formula  method  first reactant's reacting Y–Cl bond length [Å]  Y-Cl Mayer BO (reacting bond, reactant 1)  Hirshfeld partial charge on the Y atom of the first reactant [e]  H–Si interatomic distance for the bond undergoing reaction in the second reactant [Å]  Mayer bond order of the reacting H-Si bond in the second reactant
the gas-phase silylation YCl3 + SiHCl3 → Y(SiCl3)Cl2 + HCl  ωB97X-D3(BJ)  2.43  1.02  0.87  1.47  0.94